HSE06 hybrid DFT run on La2IrNi2 in Immm finished: calculated band gap = 0.00 eV